Calculated properties

compound & symmetry & system & functional & remark & result \\
\hline
*WOF₃ → *WF₃ + *O over W(110) & - & - & rev-vdW-DF2 & this method missed its lab check; the barrier may be too low, as DFT didn't follow the whole path & transition-state energy relative to the adsorbed reactant 0.67 eV \\
single S dopant replacing a host atom 1.8 Å under the Cu(100) surface & - & - & BEEF-vdW on rescaled rev-vdW-DF2 geometries & the same calculation in rev-vdW-DF2 missed its lab check on pure metals; metastable, as the impurity lies over 1 eV lower away from the site & E_sub (S from H₂S(g) − H₂(g), Cu to Cu(s)) 0.81 eV; impurity segregation energy, E(this site) − E(same site type 5.4 Å deep) 0.12 eV \\
neutral Cl atom interacting with a neutral Lu atom in vacuum & - & lowest-energy state found, ratio of the interatomic potential to the unscreened nuclear repulsion & scalar-relativistic r2SCAN & not checked against measurements & ratio of the interatomic potential to the unscreened nuclear Coulomb repulsion at 0.3 Å 0.122; ratio of the interatomic potential to the unscreened nuclear Coulomb repulsion at 0.35 Å 0.0951; ratio of the interatomic potential to the unscreened nuclear Coulomb repulsion at 0.4 Å 0.0752; ratio of the interatomic potential to the unscreened nuclear Coulomb repulsion at 0.45 Å 0.0598; ratio of the interatomic potential to the unscreened nuclear Coulomb repulsion at 0.5 Å 0.0475; ratio of the interatomic potential to the unscreened nuclear Coulomb repulsion at 0.6 Å 0.0309 \\
P substituting for Co at the coincidence interface of Si-terminated CoSi2(111) with Ti(0001) & - & substituting for Co 1.6 Å from the interface plane, one solute atom per 0.86 nm², matched at 7:12 surface cells, rotated by 10.9°, Ti strained by -2.2% and -2.2% & DFT-r2SCAN & not checked against measurements; an idealized interface, with no sites tried inside the Ti; the partner has distorted; the host has moments that may be an artifact; the interface was relaxed in a higher electronic state & segregation energy from substitutional solution in the CoSi₂ bulk (negative when the solute is bound) -0.05 eV \\
C & Fd-3m & Hf on C's site, net spin 0 μB at charge 0 and 1 μB at charge -1 & HISS & such values missed their lab check & vertical photoionization energy for electron emission from charge state -1 0.52 eV; vertical photoluminescence energy for hole capture at charge -1 5.50 eV \\
Pca2_1 HfO₂ (101) slab in vacuum (8 cation layers) & - & polar axis: c, biaxial strain: +1.5%, adsorbates: none & LDA on r2SCAN+rVV10 geometries & not checked against measurements; includes the effect of the field from its faces' net charge; it may have no barrier to the lower form; only metastable & slab excess energy over the equally strained bulk, divided by the combined area of both faces 2.086 J/m2; energy relative to the unstrained bulk monoclinic (P21/c) phase 694.0 meV per cation \\
surface reaction SiH₂Cl(ads) → SiHCl(ads) + H(ads) on C49-TiSi₂(021) with Si termination (lattice parameters a < c < b) & - & - & rev-vdW-DF2 & not checked against measurements & ΔE_rxn (species adsorbed separately) -0.15 eV \\
rutile TiO₂ codoped with 1 N_O and 1 F_O per 8 f.u. & - & most stable configuration found, fully relaxed cell, monoclinic Cm, parent rutile axes with a ≤ b, monodomain, constant strain, T = 0 K & DFT (LDA) & the same calculation in r2SCAN+rVV10 missed its lab check; undoped rutile TiO2 comes out much too soft & directionally averaged static relative permittivity εr 108; zero-frequency relative permittivity along a 90.4; b-axis static dielectric constant 90.4; static permittivity parallel to the c axis 144 \\
pristine cobalt (0001) substrate & - & surface Co atom (bonded to 9 Co, and to Mo of the adsorbate; 0.2 Å below the adsorbate-free surface's top heavy atom) beside the adsorbed product of the step MoOCl4 → MoOCl3* + Cl*, adsorbed at an areal density of 1.19/nm² & r2SCAN ΔSCF on r2SCAN+rVV10 geometries & its lab check passed, but had no case like this; the product may have lower forms; about the mean of a spin-split line & Co 2p3/2 core-level shift with respect to the substrate line 0.08 eV; initial-state component of the Co 2p3/2 binding energy shift with respect to the substrate line 0.08 eV; core-hole screening contribution to the Co 2p3/2 BE shift relative to the substrate signal 0.00 eV \\
(101) surface of α-cristobalite SiO₂ with a single-silanol density of 4.9 nm⁻² & - & C atom (in C12H29HfN3; bonded to 2 H, N and C; one of 5 alike) of the adsorbed product of the step O-Hf(NEt2)3* + H → O-Hf(NEt2)2(NEtCHMe)* + H2 (earlier: Hf(NEt2)4 binds at O-H and loses NEt2 as HNEt2), adsorbed at an areal density of 0.61/nm² & PBEsol ΔSCF on r2SCAN+rVV10 geometries & not checked against measurements; the product may have lower forms & core-level C 1s binding-energy shift (relative to C bonded to 2 H, N and C in gaseous Hf(NEt2)4) 0.13 eV \\
cyclo[C(CH2)CHCHCHCH] adsorbed on Rh(211) & - & - & detailed balance with unit sticking on RPBE//rev-vdW-DF2 & the same calculation in rev-vdW-DF2 missed its lab check on binding energies & common logarithm of the desorption rate coefficient k_des in s⁻¹ at 200 °C -3.1; common logarithm of the desorption rate coefficient k_des in s⁻¹ at 300 °C 0.6; common logarithm of the desorption rate coefficient k_des in s⁻¹ at 400 °C 3.2 \\
monoclinic InGaZnO₄ & P2/m, #10 & Si_Ga-Mg_Zn pair, Ga and Zn ordered in rows, charge +1, C1 symmetry, local vibrational mode: the 4th highest of 4 & DFT-r2SCAN & - & fraction of the mode's kinetic energy on an O atom 1.66 Å from the defect's Si (larger fraction of 2 such atoms) 0.26; fraction of the mode's kinetic energy on an O atom 1.66 Å from the defect's Si (smaller fraction of 2 such atoms) 0.25; KE(defect Si)/KE(mode) 0.24; fractional contribution to the kinetic energy of the mode from one oxygen atom located 1.68 Å from the defect silicon 0.10; fractional contribution to the kinetic energy of the mode from one oxygen atom located 1.63 Å from the defect silicon 0.08 \\